When a (111)-oriented surface of In<sub>3</sub>Pu (space group Pm-3m, cubic) (terminated by In3Pu over In3Pu) is calculated with r2SCAN, the surface energy γ is 0.9 J m-2.
We ran r²SCAN+rVV10 on a (10-17)-oriented surface of AgLaSTe (space group R-3m, rhombohedral) (terminated by S over Te) and found that its surface energy γ is 0.5 J m-2.
We ran r2SCAN on a (10-10)-oriented surface of Au<sub>2</sub>BaMgZn<sub>2</sub> (space group P-3m1, trigonal) (terminated by AuZn over BaMg) and found that its surface energy γ is 1.0 J m-2.
When a (11-20)-oriented surface of BaMgO<sub>8</sub>Si<sub>2</sub>Sr<sub>2</sub> (space group P-3m1, trigonal) (terminated by 2 O over BaSr<sub>2</sub>MgSi<sub>2</sub>O<sub>4</sub>) is calculated with r2SCAN, the surface energy γ is 1.1 J m-2.
When a (110)-oriented surface of Nb<sub>6</sub>SbTe (space group Pm-3, cubic) (terminated by half a plane of SbTe over 2 Nb) is calculated with r2SCAN, the surface energy γ is 1.9 J m-2.
When the (211) surface of Y2V2O7 (space group Fd-3m) (ending in half a plane of YV over 2 O) is calculated with r2SCAN, the surface energy γ is 1.2 J m-2.
We ran r2SCAN on a (100)-oriented surface of LaNNiP (space group P4/nmm, tetragonal) (terminated by LaNNiP over LaNNiP) and found that its surface energy γ is 1.6 J m-2.
When a (01-12)-oriented surface of Ca<sub>4</sub>O<sub>6</sub>Pt (space group R-3c, rhombohedral) (terminated by half a plane of Ca over O, O, Ca and PtO) is calculated with r2SCAN, the surface energy γ is 1.5 J m-2.
We ran r2SCAN on the (10-12) surface of CaIn2 (space group P63/mmc) (ending in In over In and 2 Ca) and found that its surface energy γ is 0.8 J m-2.
When a (20-1)-oriented surface of Nb<sub>4</sub>Pt<sub>3</sub>Rh (space group C2/m, monoclinic) (terminated by half a plane of Pt over Nb, Pt, Nb and Rh) is calculated with r2SCAN, the surface energy γ is 2.8 J m-2.
We ran r2SCAN on a (001)-oriented surface of CoGeY (space group Pnma, orthorhombic) (terminated by Y over Ge) and found that its surface energy γ is 1.7 J m-2.
When a (010)-oriented surface of NSc<sub>6</sub>Zr<sub>2</sub> (space group C2/c, monoclinic) (terminated by 4 Sc over Sc<sub>2</sub>Zr<sub>2</sub>N) is calculated with r2SCAN, the surface energy γ is 1.2 J m-2.